Calculations on purpurite (MnPO₄) with r2SCAN+U yield a cell volume per atom of 11.0 A^3/atom.

Calculations on Ti₃Au₄Sn₄ [I4̄2m, tetragonal] with r2SCAN shifted to the HSE06 gap yield a calculated absorption onset energy minus bandgap of 0.54 eV, a direct absorption edge (α = 10 μm⁻¹) of 1.27 eV, a direct contribution to the absorption coefficient at 589 nm of 54 per μm and a η_max of an ideal 0.5 μm thick solar cell (direct transitions only) of 12.7 %.

Calculations on BaYMnSe₄ [P1̄, triclinic] with r2SCAN+rVV10 yield a m*_DOS (electrons) of 2.2 m_0, a CB effective density of states at 300 K of 8.4e+19 cm^-3, an energy of the next same-spin conduction band above the lowest conduction band of 0.00 eV, an effective mass of holes of 0.61 m_0, a mdh* of 3.4 m_0 and a 300 K effective density of valence-band states NV of 1.6e+20 cm^-3.

With r²SCAN, we obtain for YTiAs [I4/mmm, tetragonal] an As 4p orbital occupancy per atom of 3.9 and an EF-referenced center of mass of the occupied As 4p partial DOS of -3.58 eV.

Calculations on LaAg₃Au [P2₁/m, monoclinic] with r²SCAN yield an unscreened Drude plasma energy of 3.94 eV, a lowest bare plasma energy over all polarisations of 3.40 eV, an energy of the lowest-lying plasmon of 8.93 eV, a localised surface plasmon Q factor (−ε1/ε2) for 633 nm light of 0.63, an opaque-surface solar absorptance α_sol of 37 % and a visible light transmittance of a 10 nm film of 35 %.

Calculations on CoRhNbO6 [P42nm] with r2SCAN+U yield a net magnetic moment μ of 0.11 Bohr magnetons per atom.

With r²SCAN, we obtain for La2Cu3AuAs4 [P-4m2] an intensity reflection coefficient at 450 nm of 53 %, an intensity reflection coefficient at 550 nm of 53 %, an intensity reflection coefficient at 633 nm of 54 % and an intensity reflection coefficient at 650 nm of 53 %.

Calculations on La₃Cu₂ [P4/mbm, tetragonal] with r²SCAN yield a calculated Eg of 0.00 eV.

With r²SCAN, we obtain for BaCaF2 [R-3m] a formation energy from the elements of -3.12 eV/atom.

Calculations on BaCdV₂O₇ [Pnma, orthorhombic] with r2SCAN shifted to the HSE06 gap yield a long-wavelength index of refraction of 1.99, an ε∞ of 3.95, a n at 589 nm of 2.04, an optical birefringence (λ → ∞) of 0.040, a birefringence at 589 nm of 0.048 and an Abbe number of 27.

Calculations on SrAgRu₂O₈ [C2/m, monoclinic] with r²SCAN yield a zz component of the Ag electric-field-gradient tensor in its principal axis system of -2.57 ×10²¹ V/m², an EFG asymmetry parameter η at the Ag site of 0.30, a zz component of the Sr electric-field-gradient tensor in its principal axis system of -7.65 ×10²¹ V/m², an EFG asymmetry parameter η at the Sr site of 0.21, an unsigned quadrupole coupling constant (QCC) of Sr of 56.4 MHz and a highest Sr NQR frequency of 9.37 MHz.

With r²SCAN, we obtain for Fe4CoIr5 [Pmmm] an elastic constant C44 of 164 GPa, an elastic constant C55 of 102 GPa and an elastic constant C66 of 175 GPa.